Calculated properties

We ran SevenNet-l3i5 (machine-learned potential) on the (11-20) surface of MgO (P63mc) (6.5 Å film) and found that its surface energy is 1.28 J/m². Experiment gives MgO (Fm-3m) a mean surface energy of 1 J/m² (298 K, in vacuum).

We ran PET-OMat-S (machine-learned potential) on the (110) surface of cobalt(II) chromate (Cmcm, #63) (13.4 Å thick) and found that its surface energy is 1.62 J/m².

We ran HSEsol on the (010) surface of Pt-Pd-Cu compound PtPd5Cu6 (Cmmm, #65) (18.9 Å thick) (remark: doubtful: it includes the strain energy of another functional's geometry) and found that its surface energy is 1.66 J/m².

When the (110) surface of Ru-Co-Ga compound RuCoGa2 (Fm-3m, #225) (6.2 Å thick) is calculated with SevenNet-l3i5 (machine-learned potential), the surface energy is 1.59 J/m².

When the (110) surface of disilicon carbide (I4_1/amd, #141) (5.7 Å thick) is calculated with DFT (PBEsol) (remark: doubtful: the reference from which the result counts may be unsound), the surface energy is 2.18 J/m².

When the (110) surface of Sc-Fe-Ir-Rh compound ScFeIrRh (F-43m, #216) (4.4 Å thick) is calculated with BLYP (remark: doubtful: it includes the strain energy of another functional's geometry), the surface energy is 1.30 J/m².

When the (10-11) surface of Mn3Ge2 (manganese germanide) (R-3m, #166) (16.8 Å thick) is calculated with PET-OMat-S (machine-learned potential), the surface energy is 1.47 J/m².

When the (010) surface of MgLa2ZrO6 (P21/c) (8.6 Å film) is calculated with WC (remark: doubtful: it includes the strain energy of another functional's geometry), the surface energy is 1.31 J/m².